Simulation summary

* CoInSb (#216): DFT-r2SCAN volume 19.4 Å³/atom
* Sn2PbSiO8 (#12): DFT-PBEsol energy of formation -1.71 eV/atom
* SrRu2Si2 (#139): r²SCAN+D3(BJ) volume 17.9 Å³/atom
* CsAcTeSe (#160), +1% [11-20] uniaxial strain: r²SCAN+D4 (remark: without LO-TO splitting) top optical phonon 132 cm-1
* ZrIrCuAl (#216): mBEEF calculated band gap 0.00 eV
* Cd2SnSiAs4 (#121): MACE-MPA-0 (machine-learned potential) volume 27.1 Å³/atom
* Li2HgCl4 (#121), at 0.5 GPa: r²SCAN+rVV10 volume 23.0 Å³/atom
* Ca4BiTe2Br (I4/mmm), at 0.5 GPa: DFT (LDA) (remark: without LO-TO splitting) top optical phonon 194 cm-1
* InGa2BAsP3 (#8): DFT-PBEsol bulk modulus 84 GPa
* Na2Al2S3Se (#5): M06-SX calculated smallest direct gap 4.672 eV
* Sn2Si3Ge3 (Pm): DFT-r2SCAN lowest optical phonon at the zone centre (negative if imaginary) 48.97 cm⁻¹
* chalcopyrite CuGaSe2, +0.75% (110) biaxial strain: DFT-r2SCAN lowest optical phonon at the zone centre (negative if imaginary) 65.95 cm⁻¹
* Ta3NbMo2 (#123): MACE-MPA-0 (machine-learned potential) volume 17.4 Å³/atom
* YPtAs (#187): BLYP density of states within about 0.2 eV of the Fermi level 0.392 states/eV per atom, mean Fermi velocity 4.943 10⁵ m/s
* In2AlNSb2 (#156): PET-OMat-S (machine-learned potential) shear modulus (Hill average) 14.30 GPa, Young's modulus (Hill average) 38.91 GPa, elastic constant C11 59.48 GPa, elastic constant C12 38.56 GPa, elastic constant C13 32.44 GPa, elastic constant C33 98.41 GPa
* InGa4P2Sb3 (#160), at 1 GPa: DFT-r2SCAN (remark: without LO-TO splitting) top optical phonon 360 cm-1